DFT results

- VIn7Cu8Se8S8 in C2, monoclinic: r2SCANh formation energy -0.7 eV/atom
- InPdCa in Pnma, orthorhombic: r2SCAN meta-GGA magnetic moment 0.0 μB/atom
- VAgCs2S4 in Fddd, orthorhombic: DD-RSH-CAM with spin-orbit coupling calculated band gap 3.5 eV
- Hf4BeSr23O32 in Cm, monoclinic: r2SCAN0, of the electrons alone, at long wavelengths refractive index 1.749, birefringence 0.010